compound & space group & functional & atomic volume [Å^3/atom] \\
\hline
Ga$_{16}$O$_{23}$ & R$\bar{3}$m, No. 166 & DFT (r2SCAN) & 10 \\